At the PBEsol level, GaTi3 (Pm-3n) shows an enthalpy of formation of -0.35 eV per atom.
At the PBEsol level, MnPd8 (I4/mmm) shows a volume per atom of 14.4 Å³ per atom.
At the HSE12s level, VInSbF6 (P3) (+2% biaxial strain in the (0001) plane, other dimensions held) shows a maximum local spin moment of 2.423 μB.
At the r2SCAN level, HfMgN2 (I4_1/amd) shows an enthalpy of formation of -1.68 eV per atom.
According to OFR2, BaSrPtGa (R3m) has a mean density of states in a window of roughly ±0.2 eV centred on E_F of 1.008 states/eV per atom and a ⟨v_F⟩ of 2.841 10⁵ m/s.
According to PET-OMAD-S (machine-learned potential), RuY2P (Amm2) has a volume per atom of 20.2 Å³ per atom.
According to r2SCAN, HfSi5C6 (R3) ((0001) biaxial strain, ε = -1.5%) has a frequency of the lowest Γ-point optical mode (negative values denote imaginary frequencies) of 133.3 cm-1, an average high-frequency dielectric constant of 7.850, a long-wavelength refractive index n_∞ averaged over polarisation directions of 2.802 and a linear birefringence (e-ray index minus o-ray index) of 0.087.
At the r2SCAN level, Au2Pd2Mo (P-3m1) shows a mean density of states in a window of roughly ±0.2 eV centred on E_F of 0.749 states/eV per atom.
At the r2SCAN level, ZrNi5 (Cmmm) (remark: without LO-TO splitting) shows a top zone-centre optical mode of 262 cm-1.
At the LDA level, AlGaSb2 (Pmm2) (remark: doubtful) shows an effective mass of electrons of 0.14 mₑ.
At the WC level, AlB2-type TiB2 (P6/mmm) shows a mean density of states in a window of roughly ±0.2 eV centred on E_F of 0.135 states/eV per atom.
According to HSE06, Sn2ZrSr2BaO9 (P3m1) has an effective mass of electrons of 0.34 mₑ.
At the MACE-MPA-0 (machine-learned potential) level, Ir2HfSc (Cmmm) (remark: doubtful: it relaxed to a cell whose proportions differ from the given one's by over 8%) shows a bulk modulus K of 172 GPa.
According to Stillinger-Weber (force field), CdHgZn2S4 (I-4) (on the lattice of CdHgZn2Se4) (remark: without LO-TO splitting) has a top zone-centre optical mode of 397 cm-1.
According to PET-MAD-S 1.6+D3(BJ) (machine-learned potential), LuYCs2S4 (P-3m1) has a volume per atom of 27.8 Å³ per atom.
According to PBEsol, K3CsH4 (I4/mmm) (+2.4% (001) biaxial strain, out-of-plane dimension fixed) has a strain energy of 2.743 meV per atom and an average in-plane stress (tensile positive) of 0.698 GPa.
At the PBEsol+D3 level, SnGa2MgN4 (Pmm2) shows an effective mass of electrons of 0.12 mₑ.
According to HSE06, V2Nb4C3 (P31m) has a frequency of the lowest Γ-point optical mode (negative values denote imaginary frequencies) of 159.8 cm-1.
According to LDA, Mo3As2P (P-62c) has an enthalpy of formation of -0.42 eV per atom.
At the LDA level, MoRu4Al3 (P4/mmm) shows an enthalpy of formation of -0.54 eV per atom.
According to HSE06+D3(BJ), InBr2Cl (P1) has an enthalpy of formation of -1.22 eV per atom.
At the PBEsol level, MgPb2S3 (P-3m1) shows an elastic stiffness constant C13 of 49.74 GPa, an elastic stiffness constant C33 of 104.8 GPa, an elastic stiffness constant C44 of 45.85 GPa, a Hill-averaged Poisson ratio of 0.285, a polycrystalline P-wave velocity of 4.105 km s⁻¹ and a transverse acoustic velocity v_T in polycrystalline form of 2.250 km s⁻¹.
At the LDA level, HfSn2GeO8 (Imm2) (remark: doubtful: it includes the strain energy of another functional's geometry) shows an enthalpy of formation of -2.48 eV per atom.
At the HSE06 level, Cd2Si2P3Sb (C2) (using the Cd2Si2P3As cell parameters) shows a calculated E_g (direct) of 1.312 eV.